HSE06 on r2SCAN geometries run on amorphous In-Ga-Zn oxide (In:Ga:Zn = 1:3:2), In atom (neighbours O at 2.06, 2.09, 2.16, 2.22 and 2.28 Å; nearest metal Zn at 3.01 Å; 4.7 Å from the defect) at an O vacancy (charge +1; the missing O was bonded to 2 Ga and 1 Zn; nearest metals Ga at 1.9 Å, Zn at 2.0 Å, Ga at 2.2 Å, Ga at 3.7 Å and Zn at 3.9 Å) (remark: not checked against measurements; a learned potential made the glass; this method's Ga and In couplings were 30 to 70% too small in two measured radicals; the isotropic part lacks core polarization; this form is never the stable one in HSE06) finished: A_iso(¹¹⁵In) = 35.4 MHz, ¹¹⁵In A-tensor principal value (smallest by absolute value) = 33.2 MHz, ¹¹⁵In A-tensor principal value (middle by absolute value) = 33.7 MHz, A_max(¹¹⁵In) (hyperfine principal value of largest magnitude) = 39.3 MHz
DFT-PBEsol run on hexagonal wurtzite AlN containing boron on 8.33% of cation sites, arranged as whole columns along [0001], Al₄₄B₄N₄₈ cell relaxed to zero stress, spatially uniform P reversal passing through the layered hexagonal configuration finished: spontaneous polarisation along c, taken as half the switched charge = 137.3 μC/cm²
r2SCAN+rVV10 run on C dangling bond (backed by three C) near the interface of SiO2 on diamond(111), 0.7 Å into the diamond from interface 1, total charge 0, reaction: C• + H2 → C-H + H (remark: one path at one site in one model; not checked against measurements) finished: initial-state energy relative to the isolated neutral dangling bond and gas-phase H₂ = -0.13 eV, energy of the transition state with respect to the neutral dangling bond plus free H₂ = 0.45 eV, final-state energy relative to the isolated neutral dangling bond and gas-phase H₂ = -0.02 eV, reaction energy from isolated reactants to isolated products = 0.17 eV
LAK with a full core hole on r2SCAN geometries run on a-InGaZnO₄, O atom (of a hydroxyl; neighbours Zn at 1.94 Å (which has 4 O), In at 2.15 Å (5 O), In at 2.30 Å (5 O); H at 1.016 Å; 1.02 Å from the defect) at interstitial H (charge +1; as a hydroxyl; nearest metals In at 2.5 Å, Ga at 2.5 Å, Zn at 2.5 Å, In at 2.5 Å and In at 3.0 Å), smeared by 1 eV, energy axis anchored to the peak position measured for ZnO (remark: not checked against measurements; a learned potential made the glass) finished: σ_peak (O K-edge absorption, 1st of 2 peaks) = 1.00 Mb, O K-edge absorption cross section at the 2nd of 2 peaks = 1.15 Mb
ωB97M-V//r2SCAN+rVV10 run on HNMe2 adsorbed on amorphous SiO2 with 4.1 F per nm², undissociated, 0.69 molecules/nm² (remark: not checked against measurements; one small patch, and a learned potential made the glass; the surface is metastable, as it has a lower form) finished: energy of adsorption, negative when adsorption is favorable = -0.78 eV
DFT (LDA) run on La-doped t-ZrO₂ (P42/nmc) with 6.25% cation substitution, 1.56% charge-compensating and 1.56% uncompensated O vacancies per O site, fully relaxed, single Zr₃₀La₂O₆₂ SQS (remark: not checked against measurements) finished: calculated Eg (counting any defect levels) = 1.08 eV
rev-vdW-DF2 run on Al(CH₃CH(CH₂)CH₃)Cl* decomposition to Al(CH₃CH(CH₂)CH₃)* + Cl* on the aluminum-terminated (110) surface of Al₃Ta (remark: this method puts whole depositions too far uphill) finished: energy of reaction with all species adsorbed separately = 0.44 eV
transition-state theory on optB88-vdW//r2SCAN+rVV10 run on bare TiN(100) slab, reaction MoO2Cl2 → MoO2Cl* + Cl* at a full inhibitor layer of HCOOH (bound by HCOOH → CHO2* + ½ H2; 5.6 per nm²), less one molecule per cell,, 1.78 nm² supercell, gas pressure 10 Pa (remark: not checked against measurements; from a constrained structure, not a true saddle; with estimated vibrations) finished: Arrhenius activation energy of the surface reaction starting from the adsorbed state at 400 °C = 0.04 eV, lg(k/s⁻¹) for the reaction starting from the adsorbed state, 400 °C = 12.9, log10(k_−1/s⁻¹) for the reverse step at 400 °C = 12.0, log₁₀ of the forward reaction rate per surface site (s⁻¹) at 400 °C, back reaction ignored = 4.2
optB88-vdW//rev-vdW-DF2 run on *SiCl₂OCH(CH₂N(CH₃)₂)(CH₃) → *SiClOCH(CH₂N(CH₃)₂)(CH₃) + *Cl on δ-Ni₂Si(100) (Ni-term., b < a < c) (remark: not checked against measurements) finished: energy of reaction with all species adsorbed separately = -0.15 eV
RPBE//r2SCAN+rVV10 run on hydroxylated monoclinic HfO₂(1̄11) (2.3 terminal + 2.3 bridging OH nm⁻²) after adsorbing 1.5 HCl nm⁻², removal of one surface atom as H2O(g), 1.31 nm² supercell (remark: not checked against measurements; an upper bound) finished: ΔE_removal at the most favorable site found, with any ligands drawn from the surface = 0.73 eV
RPBE on r2SCAN geometries run on Ti₂N (dititanium nitride) (P4₂/mnm), interstitial Ag atom (remark: not checked against measurements) finished: solution energy of Ag relative to bulk Ag = 5.38 eV
r2SCAN+rVV10//rev-vdW-DF2 run on CH2CO adsorbed on Ru(10-11) (remark: the same calculation in rev-vdW-DF2 missed its lab check on binding energies) finished: Gibbs adsorption energy within the harmonic approximation at 200 °C and 10 Pa = -1.48 eV, Gibbs adsorption energy within the harmonic approximation at 300 °C and 10 Pa = -1.20 eV, Gibbs adsorption energy within the harmonic approximation at 400 °C and 10 Pa = -0.92 eV